Formula; Space group; System; Method; Remark; Result
a-Al2O3 (7.2 OH/nm²); -; "surface O atom (bonded to H and 2 Al; donating an H bond to O; 2.5 Å below the adsorbate-free surface's top heavy atom) beside intact adsorbed thiophene, adsorption density 0.90 nm⁻²"; r2SCAN on r2SCAN+rVV10 geometries; "one small patch, and a learned potential made the glass; the surface is metastable, as it has a lower form; a bond of the surface opens"; "Q_Bader of O (ground state) -1.57 e; QTAIM charge of O in the presence of the core hole, including the hole's charge -0.91 e"
monoclinic hafnium(IV) oxide; -; C interstitial defect (C_i), defect charge of +2; r2SCAN; -; "average Bader charge of 2 O atoms 1.3 Å from the defect center -1.31 e; Q_Hf (Bader, single atom at r = 2.3 Å from the defect centre) 2.63 e; Q_O (Bader, single atom at r = 2.4 Å from the defect centre) -1.32 e; average Bader charge of 2 O atoms 2.5 Å from the defect center -1.27 e; Q_Hf (Bader, single atom at r = 2.6 Å from the defect centre) 2.61 e; Q_O (Bader, single atom at r = 2.7 Å from the defect centre) -1.35 e"
(2×1)-reconstructed Si(100) surface with one Si–OH and one Si–H per dimer, all Si–OH on the same side of the row; -; "surface O atom (bonded to 2 Si; accepting an H bond from O; 0.9 Å below the adsorbate-free surface's top heavy atom) beside reacted XeF2 (split into Xe (with no bond to the surface) and 2 × F (on Si)), adsorption density 0.85 nm⁻²"; r2SCAN on r2SCAN+rVV10 geometries; other products may be lower; "Q_Bader of O (ground state) -1.63 e; QTAIM charge of O in the presence of the core hole, including the hole's charge -0.95 e"
α-cristobalite SiO2(101) with 4.9 single silanols per nm²; -; "surface O atom (bonded to H and Si, and to Al of the adsorbate; 0.1 Å below the adsorbate-free surface's top heavy atom) beside the adsorbed product of the step O-AlMe(OiPr)* + O3 → O-AlMe(OCMe2-OOOH)* (earlier: AlMe2(OiPr) monomer binds at O-H and loses Me as CH4), coverage 0.61 per nm²"; r2SCAN on r2SCAN+rVV10 geometries; the product may have lower forms; "Q_Bader of O (ground state) -1.54 e; QTAIM charge of O in the presence of the core hole, including the hole's charge -0.96 e"
ordered Hf0.5Zr0.5O2; Pc; complex formed by N substituting for O and Ga substituting for Hf (N_O–Ga_Hf), polar orthorhombic, layer-by-layer Hf/Zr ordering on (001), defect charge -2, O site (nearest neighbors: 2 Hf at 2.12–2.24 Å, 2 Zr at 2.15–2.26 Å); r2SCAN; -; "Q_O (Bader, single atom at r = 2.2 Å from the defect centre) -1.32 e; Q_O (Bader, single atom at r = 2.3 Å from the defect centre) -1.32 e; Q_O (Bader, single atom at r = 2.4 Å from the defect centre) -1.32 e; Q_O (Bader, single atom at r = 2.5 Å from the defect centre) -1.29 e; Q_Zr (Bader, single atom at r = 2.6 Å from the defect centre) 2.61 e; Q_O (Bader, single atom at r = 2.8 Å from the defect centre) -1.33 e"
a-InGaZnO4 (6.9 OH/nm²); -; "surface O atom (bonded to Ga, and to Ta of the adsorbate; 0.3 Å above the adsorbate-free surface's top heavy atom) beside the adsorbed product of the step O-TaCl4* + H2O → O-TaCl3(OH)* + HCl (earlier: TaCl5 binds at O-H and loses Cl as HCl), adsorption density 0.86 nm⁻²"; r2SCAN on r2SCAN+rVV10 geometries; "one small patch, and a learned potential made the glass; the surface is metastable, as it has a lower form; the product may have lower forms"; "Q_Bader of O (ground state) -1.12 e; QTAIM charge of O in the presence of the core hole, including the hole's charge -0.69 e"
monoclinic zirconium(IV) oxide; P21/c; missing O atom (v_O), charge state +2, at the O site coordinated by 3 Zr at 2.05–2.16 Å; r2SCAN; -; "Q_O (Bader, single atom at r = 3.3 Å from the defect centre) -1.36 e; Q_Zr (Bader, single atom at r = 3.6 Å from the defect centre) 2.66 e; average Bader charge of 2 O atoms 3.7 Å from the defect center -1.35 e; Q_O (Bader, single atom at r = 4.1 Å from the defect centre) -1.33 e; average Bader charge of 2 O atoms 4.3 Å from the defect center -1.34 e; Q_Zr (Bader, single atom at r = 4.3 Å from the defect centre) 2.66 e"
bare Ru(0001); -; O atom (bonded to C, and to 3 Ru of the surface) of intact adsorbed acetone, coverage 0.99 per nm²; r2SCAN on r2SCAN+rVV10 geometries; -; "Q_Bader of O (ground state) -1.04 e; QTAIM charge of O in the presence of the core hole, including the hole's charge -0.71 e; number of electrons gained by the adsorbate on core-hole formation from Bader analysis, which overestimates the charge transfer 0.75"
half-monolayer (2×1) phase of O in triply coordinated sites on Mo(110); -; O atom (bonded to C, and to 2 Mo of the surface) of intact adsorbed CO2, adsorption density 0.89 nm⁻²; r2SCAN on r2SCAN+rVV10 geometries; -; "Q_Bader of O (ground state) -1.12 e; QTAIM charge of O in the presence of the core hole, including the hole's charge -0.74 e; number of electrons gained by the adsorbate on core-hole formation from Bader analysis, which overestimates the charge transfer 0.74"
bixbyite In2O3; Ia-3; Na on In's site, charge -2, on the In site with 6 O at 2.18 Å; r2SCAN; -; "average Bader charge of 6 O atoms 2.3 Å from the defect center -1.29 e; average Bader charge of 6 In atoms 3.3 Å from the defect center 1.93 e; average Bader charge of 3 In atoms 3.8 Å from the defect center 1.92 e"
hexagonal lanthanum sesquioxide; P-3m1; H interstitial defect (H_i), defect charge of +1; r2SCAN; -; "average Bader charge of 2 O atoms 4.7 Å from the defect center -1.35 e; Q_O (Bader, single atom at r = 5.0 Å from the defect centre) -1.36 e"
(100) surface of Si0.5Ge0.5 with each dimer capped by OH at silicon and H at germanium, the groups alternating sides along the row; -; "O atom (in ClMoO2; bonded to Mo; accepting an H bond from O; one of 2 alike) of the adsorbed product of the step O-H* + MoO2Cl2 → O-MoO2Cl* + HCl, adsorption density 0.82 nm⁻²"; r2SCAN on r2SCAN+rVV10 geometries; "one random arrangement of the alloy; the product may have lower forms"; Q_Bader of O (ground state) -0.85 e
(111) surface of iridium with 25% of its fcc hollows occupied by oxygen in a 2×2 superstructure; -; O atom (bonded to H and C, and to Ir of the surface) of intact adsorbed hexafluoroacetylacetone (enol), adsorption density 0.98 nm⁻²; r2SCAN on r2SCAN+rVV10 geometries; a bond of the surface opens; "Q_Bader of O (ground state) -1.09 e; QTAIM charge of O in the presence of the core hole, including the hole's charge -0.76 e; number of electrons gained by the adsorbate on core-hole formation from Bader analysis, which overestimates the charge transfer 0.58"
Si-terminated bare CoSi2(111) surface (outermost trilayer Si-Co-Si); -; "O atom (in C2CoNO3; bonded to C; one of 2 alike) of reacted Co(CO)3(NO) (split into C2CoNO3 (on Co and Si) and CO (on Co)), adsorption density 0.91 nm⁻²"; r2SCAN on r2SCAN+rVV10 geometries; other products may be lower; "Q_Bader of O (ground state) -1.14 e; QTAIM charge of O in the presence of the core hole, including the hole's charge -0.72 e; number of electrons gained by the adsorbate on core-hole formation from Bader analysis, which overestimates the charge transfer 0.77"
disilicon dinitride oxide; Cmc21; Zn substituting for Si (Zn_Si), charge -2, atom: O with 1 Si at 1.56 Å and 1 Zn at 1.88 Å, 1.9 Å from the defect; r2SCAN; -; "QTAIM atomic charge of O in the ground state -1.52 e; defect-induced change in the Bader charge on oxygen 0.13 e"